Calculated properties

hybrid DFT (HSE06) run on LuRhAu₂ (space group No. 123) finished: bulk modulus = 147 GPa
DFT (PBEsol) run on ZrTa₃Ga₂ (space group No. 42) finished: bulk modulus = 179 GPa
DFT (PBEsol) run on Ag₂ZnSn (space group No. 119) finished: bulk modulus = 90 GPa
SevenNet-0 (machine-learned potential) run on AlNi₂In (space group No. 194) finished: bulk modulus = 115 GPa
DFT (PBEsol) run on Sr₂ZnSi₃ (space group No. 8) finished: bulk modulus = 52 GPa
DFT (PBEsol) run on Li₂PdH₆ (space group No. 225) finished: bulk modulus = 33 GPa
DFT (PBEsol) run on Pb₃ZnSeTe₃ (space group No. 8) finished: bulk modulus = 29 GPa
SevenNet-0 (machine-learned potential) run on Fe₄Ga₄SiGe (space group No. 12) (remark: not the ground state) finished: bulk modulus = 97 GPa
DFT (PBEsol) run on ScNiAs (space group No. 216) finished: bulk modulus = 130 GPa
MACE-MPA-0 (machine-learned potential) run on ZnRuGa (space group No. 63) finished: bulk modulus = 110 GPa
DFT (PBEsol) run on Mg2YSnN (space group P4/mmm) finished: bulk modulus = 87 GPa
PET-OMat-S+D3(BJ) (machine-learned potential) run on Ga₂S₂BrI (space group No. 25) finished: bulk modulus = 25 GPa